Calculated properties

formula	symmetry	system	method	remark	substitution energy E_sub [eV]
rhombohedral Pb₂O₃	R3̄, no. 148	antimony dopant on a lead site (6-fold site), substitution level 1/16	HSE06	doubtful: it includes the strain energy of another functional's geometry	-1.25